- NdGaSb2 (space group I-42d): r²SCAN+rVV10 formation energy -0.78 eV/atom
- MgPd6Sn (space group P4/mmm): r2SCAN G 42 GPa, elastic modulus 116 GPa
- ordered Mg0.5Zn0.5Se (space group P-4m2), tin-on-selenium substitution (SnSe): the study of a defect (r²SCAN+rVV10, against HSE06's band edges) formation energy of the defect with the Fermi level at mid-gap, under growth conditions that favour it 2.90 eV
- Fe2O5Te (space group P2_1/c): r²SCAN+U bulk modulus B 102 GPa